At the r²SCAN level, orthorhombic GeSiC3 in Imm2 (at 2.5 GPa) shows a density of states within about 0.2 eV of the Fermi level of 0.066 states/eV per atom.
According to r²SCAN, an ultrathin sheet of niobium disulphide (NbS2) (+1% uniaxial strain in its plane, at right angles to a shortest lattice vector) has a density of states within about 0.2 eV of the Fermi level of 0.634 states/eV per atom, an energy relative to the unstrained cell of 0.704 meV/atom and a uniaxial stress, positive in tension of 0.828 N/m.
At the HSE level, Au4Pb in I4/mmm shows a density of states within about 0.2 eV of the Fermi level of 0.276 states/eV per atom.
According to optB86b-vdW, orthorhombic Ag3RhLa4 in Pmm2 (-2.25% biaxial strain in the (100) plane) has a density of states within about 0.2 eV of the Fermi level of 0.971 states/eV per atom.
According to GGA-PBEsol, D019 GaFe3 in P63/mmc (-3% biaxial strain in the (0001) plane, other dimensions held) has a density of states within about 0.2 eV of the Fermi level of 0.931 states/eV per atom, a spin polarisation near the Fermi level of 23.10 %, a largest spin moment on one atom of 1.931 μB, an energy relative to the unstrained cell of 30.98 meV/atom and a mean in-plane stress, positive in tension of -13.90 GPa. In the lab, unstrained GaFe3 (Fm-3m) shows an ordered moment of 2.18 μB (for Fe, 298 K, site D).
According to GGA-PBEsol, orthorhombic In3La3Si in Imm2 (remark: doubtful: the average over energy may be far from the value at the Fermi level itself, and can even change the other way) has a density of states within about 0.2 eV of the Fermi level of 0.932 states/eV per atom.
At the r²SCAN level, ZrIr2Au in P4/mmm shows a density of states within about 0.2 eV of the Fermi level of 0.734 states/eV per atom and a mean Fermi velocity of 3.448 10⁵ m/s.
At the r²SCAN level, rhombohedral MoMgF6 in R-3 shows a density of states within about 0.2 eV of the Fermi level of 0.884 states/eV per atom, a spin polarisation near the Fermi level of 100 % and a largest spin moment on one atom of 1.734 μB.
According to HSE, tetragonal Pd4W in I4/m (remark: doubtful: the average over energy may be far from the value at the Fermi level itself, and can even change the other way) has a density of states within about 0.2 eV of the Fermi level of 0.544 states/eV per atom.
At the HSE level, orthorhombic Ta3ZrSi2 in Fmm2 shows a density of states within about 0.2 eV of the Fermi level of 0.430 states/eV per atom.
At the MN15-L level, trigonal NbMg2O3 in P-3m1 shows a density of states within about 0.2 eV of the Fermi level of 0.158 states/eV per atom.
According to GGA-PBEsol, cubic In3Ca in Pm-3m (remark: doubtful) has a density of states within about 0.2 eV of the Fermi level of 0.475 states/eV per atom and a mean Fermi velocity of 8.219 10⁵ m/s.